WO2 [Pbcn] by r²SCAN => average DOS within approximately ±0.4 eV of the Fermi level 0.248 states/eV per atom
tetragonal YC2 [I4/mmm], B_C defect, 1-in-16 replacement by PBEsol => substitution energy E_sub 0.51 eV
Pb3SnS2Se2 [P4/mmm], (110) surface, 11.9 Å film by HSE06 => theoretical electronic band gap 1.67 eV
LaAuAs, (11-20) film, about 9 Å thick, orientation given in the ordered crystal's axes, with copper in place of the outermost gold by HSE06 (remark: doubtful: this k-mesh is coarse for a metal) => E_vac − EF 3.19 eV